Computed values

At the r2SCAN meta-GGA level, Bi3AlMo2O12 [C2/c] shows an energy separation between the two highest valence bands of 0.00 eV.

According to r2SCAN meta-GGA, barium magnesium nitride (BaMg2N2) [I4/mmm] has an energy separation between the two highest valence bands of 0.54 eV.

At the r2SCAN meta-GGA level, strontium neptunium nitride (SrNpN3) [C2/m] shows an energy separation between the two highest valence bands of 0.31 eV.

According to r2SCAN meta-GGA, HoSeO3F [P2_1/c] has an energy separation between the two highest valence bands of 0.00 eV.

According to r2SCAN+rVV10, C10H10Cl2N6O2Zn [P2_1/m] has an energy separation between the two highest valence bands of 0.00 eV.

At the r2SCAN meta-GGA level, RhTaO4 [P2/c] shows an energy separation between the two highest valence bands of 0.36 eV.

At the r2SCAN meta-GGA level, Cs2NaNdF6 [Fm-3m] shows an energy separation between the two highest valence bands of 0.00 eV.

At the r2SCAN meta-GGA level, barium neodymium palladium oxide (BaNd2PdO5) [P4/mbm] shows an energy separation between the two highest valence bands of 0.00 eV.

At the r2SCAN meta-GGA level, lithium hafnium nitride (LiHf2N3) [Cmcm] shows an energy separation between the two highest valence bands of 0.09 eV.

At the r2SCAN meta-GGA level, barium copper gallium sulfide (BaCu3GaS4) [P3_221] shows an energy separation between the two highest valence bands of 0.00 eV.

According to r2SCAN meta-GGA, Lu5As2O10Cl [C2/m] has an energy separation between the two highest valence bands of 0.65 eV.

At the r2SCAN+rVV10 level, BaB2Se4 [Cccm] shows an energy separation between the two highest valence bands of 0.00 eV.

According to r2SCAN meta-GGA, Mg2As2O5 [P-1] has an energy separation between the two highest valence bands of 0.39 eV.

At the r2SCAN meta-GGA level, Cs3NiH5 [P4/mbm] shows an energy separation between the two highest valence bands of 0.00 eV.

According to r2SCAN meta-GGA, Ca3UP4 [P2/c] has an energy separation between the two highest valence bands of 0.00 eV.

According to r2SCAN+rVV10, bismuth tin selenide (Bi2SnSe4) [Cmcm] has an energy separation between the two highest valence bands of 0.08 eV.

At the r2SCAN meta-GGA level, lanthanum indium tungsten oxide (LaInWO6) [P-31c] shows an energy separation between the two highest valence bands of 0.00 eV.

According to r2SCAN+rVV10, KNa2AsBr6 [R3] has an energy separation between the two highest valence bands of 0.31 eV.

According to r2SCAN meta-GGA, AgSr2O2F [R-3m] has an energy separation between the two highest valence bands of 0.00 eV.

According to r2SCAN+rVV10, rubidium cerium yttrium selenide (Rb3CeY3Se8) [R-3m] has an energy separation between the two highest valence bands of 0.00 eV.

According to r2SCAN meta-GGA, chalcopyrite BeGeAs2 has an energy separation between the two highest valence bands of 0.00 eV.

At the r2SCAN meta-GGA level, garnet-type Sc2Cd3Ge3O12 shows an energy separation between the two highest valence bands of 0.00 eV.

According to r2SCAN+rVV10, ordered Cs0.5Li0.5Br [P4/nmm] has an energy separation between the two highest valence bands of 0.00 eV.

According to r2SCAN+rVV10, rubidium silver niobium sulfide (Rb2AgNbS4) [Fddd] has an energy separation between the two highest valence bands of 0.00 eV.